First-principles data

Task: estimate the LAK on r2SCAN geometries result for an O atom (bonded to 1 In and 2 Ga; 3.65 Å from the defect) at interstitial H (charge +1; as a hydroxyl; nearest metals In at 2.6 Å, Zn at 2.6 Å, In at 2.6 Å, Ga at 2.7 Å and Zn at 2.9 Å) in amorphous InGaZnO4 (cooled at 3 K/ps) (remark: such values missed their lab check; a learned potential made the glass; includes a lasting rearrangement of the glass).
Answer: C_Q(¹⁷O) 4.51 MHz